{"compound": "clean (110) surface of tungsten in comparison with amorphous SiO₂ bearing 4.1 OH per square nanometer", "system": "initial uptake of tricarbonyl(trimethylenemethane)ruthenium after the inhibitor (dimethylamino)trimethylsilane (100 Pa; a layer with a one-molecule gap in each cell wherever it stays), precursor pressure of 10 Pa", "method": "transition-state theory on optB88-vdW//r2SCAN+rVV10 (no better than guessing on published processes)", "remark": "r2SCAN+rVV10 missed its lab check on sticking probabilities; first steps on ideal surfaces, not a film's selectivity; one patch of a glass that a learned potential made; the limits are for a further step that takes 1 s or no time; the reference surface relaxed to a lower form; the slab has a lower form; this approach missed its lab check on selectivity; uptake on SiO2 is rough; uptake on W(110) may be too high", "lower limit of log_10[R_uptake(W(110))/R_uptake(SiO₂)] at 250 °C": 13.7, "upper bound on log10 of the uptake-rate ratio, W(110) to SiO₂, at 250 °C": 15.8}